{"compound": "conversion of adsorbed Al(CH3)3 and adsorbed RhF6 into adsorbed Al(CH3)3F and adsorbed RhF5 on Al/Rh-terminated RhAl(110)", "method": "rev-vdW-DF2", "remark": "further bonds break past the saddle", "Rh-F bond length in the transition state (breaking bond) [Å]": 1.92, "Al-F bond length in the transition state (forming bond) [Å]": 3.08, "absolute value of the transition-state imaginary frequency, frozen slab [1/cm]": 55, "transition-state net Bader charge of the adsorbate [e]": -1.86}